r²SCAN run on B grain-boundary diffusion in the (10-13)[1-210] symmetric tilt GB of HCP Ru (remark: this method missed its lab check) finished: migration activation energy Em of the B interstitial along [1-210] = 2.27 eV, migration activation energy Em of the B interstitial along [30-3-2] = 3.46 eV